DFT results

rev-vdW-DF2 predicts that Ru(Me-amd)2(CO)2 adsorbed on Ru(0001) precovered with 7.5 O per nm² (1.59 nm² cell, Me-amd: N,N'-dimethylacetamidinate) (remark: this method missed its lab check on clean surfaces) has an adsorption energy (negative if bound) of -3.50 eV and a change in adsorption energy from the clean surface (positive if weaker) of 1.22 eV.